HSE gives AlBPN (R3m) a calculated smallest direct gap of 2.56 eV, a volumetric mass density of 3.01 g/cm³ and an E<sub>hull</sub> (compound itself excluded from the hull) of 206 meV atom⁻¹. r²SCAN gives rhombohedral Bi<sub>4</sub>CuSnIr<sub>7</sub>Te<sub>3</sub>Se<sub>8</sub> (R3, no. 146) a net spin moment of 0.00 μ_B/atom. r²SCAN gives the (001) surface of monoclinic LaSc<sub>3</sub>Te<sub>6</sub> (C2/m, no. 12) a surface energy σ of 0.51 J m⁻². r²SCAN, from the optical spectrum predicts that tetragonal Sm<sub>6</sub>Bi<sub>2</sub>O<sub>7</sub> (P-4m2, no. 115) has a plasma frequency of the Drude term of 3.88 eV. r²SCAN+U predicts that monoclinic TlCuO (C2/m, no. 12) has a volume of 20.6 A^3/atom. HSE gives SrLa2O2(O2)2 (C2/m) a dominant Raman peak frequency from the HSE06 hybrid functional of 944 cm⁻¹, a Raman scattering efficiency of the strongest peak above 50 cm⁻¹ (HSE06) of 116.8 10⁻⁹ per cm and steradian, a HSE06 differential Raman cross section per unit volume summed over all non-LO lines above 50 cm⁻¹ of 416.3 10⁻⁹ per cm and steradian, a HSE06 area fraction of the strongest peak in the Raman spectrum of 28 % and a highest Γ-point phonon frequency without LO–TO splitting (HSE06) of 944 cm⁻¹. r²SCAN gives orthorhombic PbTiTeO<sub>6</sub> (Pna2<sub>1</sub>, no. 33) a volume of 12.7 A^3/atom. r²SCAN gives the (110) surface of Li2LaAlSe4 (I-42m) a surface energy σ of 0.49 J m⁻². r²SCAN+rVV10 gives tetragonal YSbTe (P4/nmm, no. 129) a ΔH<sub>f</sub> of -1.32 eV/atom. r²SCAN+rVV10 gives monoclinic Bi<sub>2</sub>In<sub>4</sub>S<sub>9</sub> (P2<sub>1</sub>/m, no. 11) a ΔH<sub>f</sub> of -0.67 eV/atom. r²SCAN gives hexagonal Na<sub>3</sub>TaNb<sub>2</sub>O<sub>6</sub> (P-6m2, no. 187) (temperature: 300) a lattice thermal conductivity along [001] at room temperature obtained by solving the BTE with r2SCAN force constants of 4.40 W m⁻¹ K⁻¹. r²SCAN predicts that trigonal Ca<sub>4</sub>Ti<sub>2</sub>Ta<sub>3</sub>N<sub>9</sub> (P-3m1, no. 164) has a ΔH<sub>f</sub> of -1.53 eV/atom. r²SCAN+D4 gives rhombohedral AsP (R3m, no. 160) a volumetric mass density of 4.62 g/cm³, an E<sub>hull</sub> (compound itself excluded from the hull) of 72 meV atom⁻¹ and a DOS at the Fermi level of 0.07 per eV per atom. r²SCAN, with independent particles predicts that tetragonal MnOsAl<sub>3</sub> (I4mm, no. 107) has a thin-film extinction coefficient (k) at λ = 193 nm of 2.33, a Re(ñ) of the film at 193 nm of 2.19 and a thickness for OD 3 at 193 nm of 45 nm. r²SCAN+rVV10 gives cubic Rh<sub>4</sub>AgP<sub>12</sub> (Im-3, no. 204) a volumetric mass density of 5.67 g/cm³, an E<sub>hull</sub> (compound itself excluded from the hull) of 82 meV atom⁻¹, an energy of cohesion of 4.61 eV/atom and a DOS at the Fermi level of 0.26 per eV per atom. the Boltzmann equation for a metal (r²SCAN, scaled by Ziman's formula, with PBEsol's spin-orbit correction) predicts that rhombohedral RbLiScIn<sub>3</sub>Te<sub>6</sub> (R3m, no. 160) (spin-orbit: if heavy) has a r2SCAN Ziman electron-phonon resistivity at 77 K, SOC-corrected where applicable of 15.73 μΩ cm. r²SCAN gives the (10-13) surface of hexagonal ErHgSn (P6<sub>3</sub>/mmc, no. 194) a surface energy σ of 0.87 J m⁻². HSE gives triclinic PdPo<sub>7</sub>O<sub>16</sub> (P-1, no. 2) a calculated band gap E<sub>g</sub> of 1.64 eV. Boltzmann equation in r²SCAN gives K2HgZn2GeTe6 (C2/c) (temperature: 300) an average κ<sub>L</sub> at room temperature (BTE, r2SCAN) of 0.28 W m⁻¹ K⁻¹, a lattice thermal conductivity along the least conductive direction at room temperature (BTE, r2SCAN) of 0.19 W m⁻¹ K⁻¹, a ratio of largest to smallest principal lattice thermal conductivity at room temperature from the phonon Boltzmann equation at the r²SCAN level of 1.74, a r2SCAN average phonon linewidth-to-frequency ratio at room temperature of 6.8 % and a wave-like tunneling fraction of the lattice thermal conductivity at room temperature calculated with r2SCAN of 53 %. r²SCAN gives tetragonal Rb<sub>2</sub>Sn<sub>2</sub>O<sub>3</sub> (P4<sub>2</sub>/nnm, no. 134) a shear modulus of elasticity of 20 GPa and a Young's modulus (Y) of 49 GPa. r²SCAN+rVV10 predicts that Nb3TeIBr3Cl3 (P3m1) has a volumetric mass density of 4.92 g/cm³, an E<sub>hull</sub> (compound itself excluded from the hull) of 37 meV atom⁻¹ and an energy of cohesion of 4.16 eV/atom. r²SCAN predicts that tetragonal Cs<sub>2</sub>PbSi (P-42c, no. 112) has a volumetric mass density of 4.58 g/cm³, an E<sub>hull</sub> (compound itself excluded from the hull) of 13 meV atom⁻¹ and an energy of cohesion of 2.49 eV/atom. r²SCAN predicts that tetragonal NbV<sub>2</sub>O<sub>3</sub> (P4/mmm, no. 123) has a mean imaginary relative permittivity ε″ due to interband transitions in the 800–2500 nm range of 25.9, a mean absorption cross section per unit volume of a small sphere in water at wavelengths from 700 to 1350 nm of 6.6 μm² per μm³ and a mean absorption cross section per unit volume of a small sphere in water at wavelengths from 400 to 700 nm of 19.6 μm² per μm³. r²SCAN predicts that the (130) surface of orthorhombic BaAg<sub>8</sub> (Cmmm, no. 65) has an electron work function of 3.11 eV.